First-principles data

AlB2N2P (space group I-4m2)
functional: WC
calculated E_gap: 1.0 eV

cubic Y2O3 (space group Ia-3)
functional: BLYP
calculated E_gap: 4.4 eV
lab value: band gap 5.6 eV (approximate)

CuAlSnSe4 (space group I-4), -2% biaxial strain in the (001) plane
functional: HSE
calculated E_gap: 1.7 eV
lab value: unstrained CuAlSnSe4 (tetragonal): band gap 1.9 eV

SO2Cl2 (space group Fdd2), at 6 GPa
functional: DD-r²SCANH
calculated E_gap: 7.3 eV

BaCaBeSb2 (space group Cmc21)
functional: N12
calculated E_gap: 0.0 eV

LaRuGe2 (space group R-3m), on the lattice of LaNiGe2
functional: r²SCAN
calculated E_gap: 0.0 eV

Cs2AuCl (space group R-3m)
functional: LDA+SOC
calculated E_gap: 2.6 eV

LaPdGaN (space group P4/nmm)
functional: DFT-LDA
calculated E_gap: 0.0 eV

Ca3Ag2Zn (space group P2/m)
functional: BEEF-vdW
calculated E_gap: 0.0 eV

Sr2YLaIr (space group P4/mmm)
functional: r²SCAN-L
calculated E_gap: 0.0 eV

Ba3Y2S6 (space group I4/mmm)
functional: r²SCAN
calculated E_gap: 2.0 eV

TiRh2Li (space group P4/mmm), on the lattice of TiRh2Zn
functional: DFT-LDA
calculated E_gap: 0.0 eV